Simulation summary

## ScPd6Sb in P4/mmm, +2.4% biaxial strain in the (100) plane
LAK results
density of states within about 0.2 eV of the Fermi level: 0.375 states/eV per atom

## TaFe4Zn in F-43m, no. 216
TPSS results
density of states within about 0.2 eV of the Fermi level: 0.672 states/eV per atom
spin polarisation near the Fermi level: 14.69 %
largest spin moment on one atom: 1.717 μB

## cubic perovskite SrNbO3 in Pm-3m, at 15 GPa
DFT-PBEsol results
density of states within about 0.2 eV of the Fermi level: 0.213 states/eV per atom

## TiCu4 in I4/m
DFT-HSE06 results
density of states within about 0.2 eV of the Fermi level: 0.330 states/eV per atom

## CuZr2Sb3 in P-4m2, +1% biaxial strain in the (001) plane
DFT (LDA) results
density of states within about 0.2 eV of the Fermi level: 0.529 states/eV per atom
energy relative to the unstrained cell: 2.232 meV/atom
mean in-plane stress, positive in tension: 1.792 GPa

## Mg4LaAl3 in P4/mmm, no. 123, -3% biaxial (100) strain at constant perpendicular cell length
DFT-PBEsol results
density of states within about 0.2 eV of the Fermi level: 0.362 states/eV per atom
energy relative to the unstrained cell: 16.08 meV/atom
mean in-plane stress, positive in tension: -3.920 GPa

## CoNi2Si4 in R-3m, no. 166
DFT (LDA) results
density of states within about 0.2 eV of the Fermi level: 0.380 states/eV per atom

## MnRh5Ag2 in I4/mmm, no. 139
DFT-HSE06 results
remark: not the ground state
density of states within about 0.2 eV of the Fermi level: 0.642 states/eV per atom
spin polarisation near the Fermi level: 19.12 %
largest spin moment on one atom: 4.091 μB

## Sc4BAs2 in I4/mmm, no. 139, fixed Sc4BSb2 cell
SCAN+rVV10 results
density of states within about 0.2 eV of the Fermi level: 0.693 states/eV per atom

## B8 AlAs, uniaxial [0001] strain of -2%
HSEsol+SOC results
density of states within about 0.2 eV of the Fermi level: 0.108 states/eV per atom
energy relative to the unstrained cell: 2.834 meV/atom
uniaxial stress, positive in tension: -3.037 GPa

## TiCoNi2 in P4/mmm, no. 123
LAK results
remark: doubtful
density of states within about 0.2 eV of the Fermi level: 0.407 states/eV per atom
mean Fermi velocity: 2.081 10⁵ m/s
spin polarisation near the Fermi level: -73.92 %
largest spin moment on one atom: 1.341 μB

## MnB4 in Pnnm, no. 58, +3% biaxial (100) strain at constant perpendicular cell length
DFT-r2SCAN results
density of states within about 0.2 eV of the Fermi level: 0.109 states/eV per atom
spin polarisation near the Fermi level: 1.94 %
largest spin moment on one atom: 0.821 μB

## Y2Pt2In in P4/mbm, no. 127, +3% biaxial (001) strain at constant perpendicular cell length
PBEsol+D3(BJ)+SOC results
remark: doubtful
density of states within about 0.2 eV of the Fermi level: 0.544 states/eV per atom

## TiNi4Pt in F-43m, at 10 GPa
DFT-PBEsol results
density of states within about 0.2 eV of the Fermi level: 0.960 states/eV per atom

## Pd3In in Pm-3m, +2.4% biaxial strain in the (110) plane
SCAN+rVV10 results
density of states within about 0.2 eV of the Fermi level: 0.762 states/eV per atom
mean Fermi velocity: 3.753 10⁵ m/s
energy relative to the unstrained cell: 12.31 meV/atom
mean in-plane stress, positive in tension: 5.482 GPa

## Hf2CrZn in P4/mmm, no. 123, fixed Ti2CrZn cell
DFT-PBEsol results
density of states within about 0.2 eV of the Fermi level: 0.863 states/eV per atom
mean Fermi velocity: 3.501 10⁵ m/s
shear modulus (Hill average): 72.43 GPa
Young's modulus (Hill average): 198.0 GPa
elastic constant C11: 353.5 GPa
elastic constant C12: 216.1 GPa

## ZrTi2C3 in Immm, no. 71, +3.6% shear, axes [100] and [001]
DFT-r2SCAN results
density of states within about 0.2 eV of the Fermi level: 0.132 states/eV per atom
energy relative to the unstrained cell: 8.421 meV/atom
shear stress: 6.738 GPa

## MnS in P63mc, no. 186, fixed MgS cell
DFT (LDA) results
density of states within about 0.2 eV of the Fermi level: 0.490 states/eV per atom
mean Fermi velocity: 1.620 10⁵ m/s
spin polarisation near the Fermi level: -50.80 %
largest spin moment on one atom: 4.179 μB
measured: unstrained MnS (wurtzite, P63mc): ordered moment 5 μB (for Mn)

## Nb4Pd3 in P6/mmm, no. 191
DFT (LDA) results
density of states within about 0.2 eV of the Fermi level: 0.856 states/eV per atom

## NbV4Co in F-43m, no. 216
DFT-HSE06 results
density of states within about 0.2 eV of the Fermi level: 0.546 states/eV per atom
spin polarisation near the Fermi level: 28.07 %
largest spin moment on one atom: 2.257 μB

## CuSnO3 in R-3, no. 148
DFT (LDA) results
density of states within about 0.2 eV of the Fermi level: 0.536 states/eV per atom
spin polarisation near the Fermi level: -100 %
largest spin moment on one atom: 0.606 μB

## beta-MoGe2 in I4/mmm, +3% uniaxial strain along [100]
TASK results
density of states within about 0.2 eV of the Fermi level: 0.134 states/eV per atom

## Zr4HfC4 in I4/m, no. 87
OFR2 results
density of states within about 0.2 eV of the Fermi level: 0.262 states/eV per atom

## K2RuCl6 in P-3m1, no. 164
DFT-r2SCAN results
density of states within about 0.2 eV of the Fermi level: 0.475 states/eV per atom
spin polarisation near the Fermi level: -100 %

## RuWO5 in Amm2, no. 38, under biaxial strain of +1.5% in the (100) plane
rMGGAC results
density of states within about 0.2 eV of the Fermi level: 0.224 states/eV per atom

## Hf5Ir4Co in P4/mmm, no. 123
LDA+SOC results
remark: not the ground state
density of states within about 0.2 eV of the Fermi level: 0.878 states/eV per atom
largest spin moment on one atom: 0.114 μB
largest orbital moment on one atom, in size: 0.006 μB

## VSn in P6/mmm, no. 191
DFT-PBEsol results
density of states within about 0.2 eV of the Fermi level: 0.820 states/eV per atom

## Mn2NiSn3 in Cmmm, no. 65
BEEF-vdW results
density of states within about 0.2 eV of the Fermi level: 0.761 states/eV per atom
spin polarisation near the Fermi level: -25.88 %
largest spin moment on one atom: 2.521 μB

## Mg4In4Ge in Cm
DFT-PBEsol results
density of states within about 0.2 eV of the Fermi level: 0.418 states/eV per atom

## Pd3Al2Sn3 in R-3m, on the lattice of Pd3In2Sn3
DFT-HSE06 results
density of states within about 0.2 eV of the Fermi level: 0.354 states/eV per atom

## TaTi2Se6 in C2/m, no. 12, under biaxial strain of -3.6% in the (001) plane
BEEF-vdW results
density of states within about 0.2 eV of the Fermi level: 0.464 states/eV per atom
energy relative to the unstrained cell: 11.14 meV/atom
mean in-plane stress, positive in tension: -1.954 GPa

## InB2P2Sb in P3m1, no. 156
WC+SOC results
density of states within about 0.2 eV of the Fermi level: 0.139 states/eV per atom